Computed values

| Formula | Symmetry | Case | Functional | Remark | Result | experiment |
|---|---|---|---|---|---|---|
| CoPt2Zr | No. 139 | neutral Zr-on-Pt antisite defect (ZrPt), supercell of 36 atoms | r2SCAN | - | density of states within about 0.4 eV of the Fermi level 0.496 states/eV per atom; spin polarisation near the Fermi level -23.33 %; net spin moment of the cell 13.15 μB; largest spin moment on one atom 1.880 μB | - |
| AsGa7P4Sb2 | No. 8 | neutral Ga vacancy (VGa) (site 3 of 7), supercell of 28 atoms | r2SCAN | - | mean outward shift of the defect site's first shell of neighbours -0.375 Å; largest shift of a host atom 1.267 Å | - |
| LiGaSe2 | I-42d | - | PET-MAD-S 1.6+D3(BJ) (machine-learned potential) | - | energy of formation -1.1 eV per atom | - |
| BiKSeTe | No. 160 | - | r2SCAN | - | volume 34 Å³ per atom | - |
| F6HgTc | No. 12 | - | r2SCAN+D3(BJ) | - | density of states within about 0.4 eV of the Fermi level 0.833 states/eV per atom | - |
| Y2Sc5N7 | C2/m | (100) surface, 10.2 Å film | HISS+SOC | doubtful: it includes the strain energy of another functional's geometry | surface energy 1.5 J/m² | - |
| Au6LuY | No. 25 | - | HSE06 | - | bulk modulus 113 GPa | - |
| Co2HfSi2 | No. 139 | Bi dopant on a Si site (BiSi), sublattice concentration 1/10 | PBEsol | - | substitution energy 4.1 eV | - |
| NbS4Se2Sn2 | No. 12 | two-dimensional (2D) nanosheet, 3-layer stack | optB88-vdW | - | density of states within about 0.2 eV of the Fermi level 0.236 states/eV per atom | - |
| CsGaP | No. 71 | Ge dopant on a P site (GeP), sublattice concentration 1/10 | r2SCAN | - | density of states within about 0.4 eV of the Fermi level 0.238 states/eV per atom | - |
| AuInScZn(110) | No. 216 | 11.7 Å thick | optB88-vdW | - | density of states within about 0.2 eV of the Fermi level 0.460 states/eV per atom | - |
| Ag2InNiF8 | P2/m | neutral F vacancy (next to 1 In and 1 Ni), 24-atom cell | MVS | - | density of states within about 0.4 eV of the Fermi level 0.449 states/eV per atom; spin polarisation near the Fermi level -21.12 %; net spin moment of the cell 4.018 μB; largest spin moment on one atom 1.801 μB | - |
| Ni5Pt | No. 123 | - | r2SCAN | - | density of states within about 0.2 eV of the Fermi level 1.286 states/eV per atom; spin polarisation near the Fermi level -75.17 %; largest spin moment on one atom 0.812 μB | - |
| Ba3Pd3Cu | C2/m | (001) surface, 14.9 Å film | r2SCAN | - | work function 2.4 eV | - |
| H6IrNaPb(110) | No. 216 | 5.2 Å thick | PBEsol | - | surface energy 0.2 J/m² | - |
| Cu6La2P3(10-10) | No. 189 | 18.5 Å thick | r2SCAN | - | surface energy 0.9 J/m² | - |
| BaC2F2O6Pb2 | No. 166 | two-dimensional (2D) nanosheet, 3-layer stack | HSE06 | - | calculated band gap 4.9 eV | - |
| rhombohedral Sb2Te3 | R-3m | Au substituting for Sb, 1 in 14 | HSE06+D3(BJ) | doubtful: the k-mesh, or the interpolation on it, may be too coarse | calculated widest gap near the Fermi level 0.303 eV | undoped Sb2Te3 (tetradymite, R-3m): band gap 0.3 eV (298 K) |
| BaO12Sc2Se4 | No. 2 | Ga dopant on a Se site (GaSe) (site 2 of 2), sublattice concentration 1/8 | PBEsol | - | calculated widest gap near the Fermi level 4.010 eV; calculated gap between filled and empty levels 0.000 eV | - |
| CaCl2O2Pb2 | No. 12 | two-dimensional (2D) nanosheet, 2-layer stack | rVV10 | - | ionization potential 6.1 eV | - |
| AgAl2AuO4 | No. 12 | - | SevenNet-l3i5 (machine-learned potential) | - | volume 12 Å³ per atom | - |
| B11 AgTi | No. 129 | Cu dopant on an Ag site (CuAg), sublattice concentration 1/16 | r2SCAN | - | lattice constant a 2.892 Å; lattice constant c 8.117 Å; mean distance from the doped site to its 12 nearest neighbours 2.868 Å; change in volume per atom -0.960 % | - |
| ZnMn3O7 | R-3 | neutral O vacancy (next to 3 Mn), 44-atom cell | HSE06 | not the ground state; doubtful | calculated widest gap near the Fermi level 1.827 eV | - |
| LaTaN2O | Pbcm | - | HSE06 | - | lattice constant a 5.677 Å; lattice constant b 5.649 Å; lattice constant c 8.157 Å; density 9.239 g/cm³; mean distance to the nearest neighbour 2.112 Å; shortest distance between two atoms 1.960 Å | - |